Computed values

YScAs2 (R-3m)
functional: r²SCAN
highest NQR line (As): 0.503 MHz

SrRh4Sb12 (Im-3, no. 204)
functional: r²SCAN
highest NQR line (Sb): 50.7 MHz

NaIrCdH6 (F-43m, no. 216)
functional: r²SCAN
highest NQR line (H): 0.063 MHz

Ba4CaB3N6 (Im-3m, no. 229)
functional: r²SCAN
highest NQR line (N): 0.059 MHz